First-principles data

orthorhombic Mg1 P1 Ru2 (space group Cmcm) | MACE-MPA-0 (machine-learned potential) | bulk modulus B<sub>0</sub> 139 GPa
Rb2WClI2Br3 (space group Fmm2), -0.5% uniaxial strain along [100] | PBEsol | cell volume per atom 33.0 Å³/atom
cubic Ge1 La1 (space group F-43m) | PBEsol (remark: doubtful) | mean Fermi speed 3.878 10⁵ m/s
CsUTiTe5 (space group Pmma) | PBEsol | maximum first-shell Ti–neighbour separation r<sub>max</sub> 3.033 Å
pyrochlore Bi<sub>2</sub>Sn<sub>2</sub>O<sub>7</sub> (space group Fd-3m) | PET-MAD-S 1.6+D3(BJ) (machine-learned potential) | cell volume per atom 13.5 Å³/atom
cubic Br6 Rb2 W1 (space group Fm-3m) | r²SCAN | DOS within ~0.2 eV of E<sub>F</sub> 1.229 states/eV per atom
monoclinic Bi2 S2 Sb1 (space group C2/m), ε<sub>biax</sub> = +4.5% in the (001) plane, all other strains zero | HSE06 | calculated energy gap 0.82 eV
rhombohedral Co3 Ir1 Ru1 (space group R3m) | SevenNet-l3i5 (machine-learned potential) | lowest optical phonon frequency at Γ (imaginary shown as negative) 49.10 cm^-1
monoclinic Cu1 Ga1 S1 Te1 (space group Cc) | PBEsol | hole conductivity effective mass (directional harmonic mean) 0.221 mₑ | Voigt–Reuss–Hill shear modulus 31.52 GPa | polycrystalline Young's modulus (Hill) 82.12 GPa | Hill-averaged Poisson ratio 0.303 | longitudinal wave velocity of the polycrystalline aggregate 4.504 km s⁻¹
tetragonal Ba2 Bi1 Cu4 Sn3 (space group P-4m2), -1% biaxial strain parallel to (100) | PET-MAD-S 1.6 (machine-learned potential) | cell volume per atom 23.9 Å³/atom
orthorhombic Ag1 Mg1 Y2 (space group Amm2) | rSCAN (remark: doubtful: it includes the strain energy of another functional's geometry) | energy difference ΔE with respect to the P4/mmm phase 90.88 meV per atom
rhombohedral Ag2 Ba1 Ga1 (space group R-3m) | vdW-DF-C09 | θ<sub>D</sub>^el 198.6 K